| compound | symmetry | case | functional | result |
|---|---|---|---|---|
| MoBiO4 | Pnc2 | - | v2-sregTM | spin polarization ratio near the Fermi energy 78.38 %; largest single-site spin moment (m_max) 0.775 Bohr magnetons |
| MoCo3Ni4 | I4/mmm | (100) surface, 5.2 Å film | DFT-HSE06 | net magnetic moment μ 1.20 μB per atom |
| Zr3Ta2C5 | C2/m | substitutional tungsten impurity at the tantalum site, 1 in 6 | DFT-HSE06 | DOS within ~0.4 eV of EF 0.226 states/eV per atom |
| CdBiSb | P3m1 | - | PET-OMat-S (machine-learned potential) | V/N 31.3 Å3/atom |
| MgSc2Ir | Fm-3m | - | DFT-r2SCAN | V/N 18.6 Å3/atom |
| HfZrMoS6 | P312 | - | DFT (LDA) | DOS within ~0.4 eV of EF 0.624 states/eV per atom; shear modulus (VRH average) 40.63 GPa; Young's modulus (Voigt–Reuss–Hill average) 98.03 GPa; maximum phonon frequency at Γ (simulation cell) 364.1 cm-1; ν (Hill average) 0.206 |
| Au9AgIn2 | P4/mmm | substitutional nickel impurity at the gold site (site 2 of 4), 1 in 18 | PET-OMat-S (machine-learned potential) | substitution energy 0.16 eV |
| CeTi2O6(11-20) surface | P-31m | 10.1 Å film | DFT-r2SCAN | electron affinity 5.42 eV |